Calculated properties

| formula | symmetry | functional | result |
|---|---|---|---|
| LuTiO3 | Pnma | r2SCAN+U | absolute value of the nuclear quadrupole coupling constant of titanium 42.5 MHz; highest pure quadrupole resonance frequency of titanium 8.75 MHz |
| ordered Ga0.5Al0.5Se | I4/mcm | r²SCAN | absolute value of the nuclear quadrupole coupling constant of aluminum 2.25 MHz; highest pure quadrupole resonance frequency of aluminum 0.674 MHz; principal component of the electric field gradient at the selenium site 6.34 ×10²¹ V/m²; asymmetry parameter of the electric field gradient at Se 0.93 |
| Cs3Cr2O8H | C2/c | r²SCAN | absolute value of the nuclear quadrupole coupling constant of hydrogen 0.035 MHz; highest pure quadrupole resonance frequency of hydrogen 0.029 MHz |
| La2MgCo2 | Immm | r²SCAN | absolute value of the nuclear quadrupole coupling constant of magnesium 9.20 MHz; highest pure quadrupole resonance frequency of magnesium 2.64 MHz; principal component of the electric field gradient at the cobalt site 1.25 ×10²¹ V/m²; asymmetry parameter of the electric field gradient at Co 0.40; absolute value of the nuclear quadrupole coupling constant of cobalt 12.7 MHz; highest pure quadrupole resonance frequency of cobalt 2.67 MHz |
| Rb2PdS2 | Immm | r2SCAN+rVV10 | absolute value of the nuclear quadrupole coupling constant of sulfur 16.4 MHz; highest pure quadrupole resonance frequency of sulfur 8.36 MHz |
| RbLiFe2Br8 | C2/m | r2SCAN+U+rVV10 | absolute value of the nuclear quadrupole coupling constant of lithium 0.031 MHz; highest pure quadrupole resonance frequency of lithium 0.017 MHz; principal component of the electric field gradient at the iron site -1.56 ×10²¹ V/m²; asymmetry parameter of the electric field gradient at Fe 0.20 |
| LaMoN3 | R3c | r²SCAN | absolute value of the nuclear quadrupole coupling constant of molybdenum 3.60 MHz; highest pure quadrupole resonance frequency of molybdenum 1.08 MHz; principal component of the electric field gradient at the nitrogen site -1.46 ×10²¹ V/m²; asymmetry parameter of the electric field gradient at N 0.84; absolute value of the nuclear quadrupole coupling constant of nitrogen 0.723 MHz; highest pure quadrupole resonance frequency of nitrogen 0.695 MHz |
| NaCaBiF6 | P3 | r²SCAN | absolute value of the nuclear quadrupole coupling constant of calcium 0.455 MHz; highest pure quadrupole resonance frequency of calcium 0.097 MHz; principal component of the electric field gradient at the bismuth site 3.64 ×10²¹ V/m²; asymmetry parameter of the electric field gradient at Bi 0.00; absolute value of the nuclear quadrupole coupling constant of bismuth 37.1 MHz; highest pure quadrupole resonance frequency of bismuth 6.19 MHz |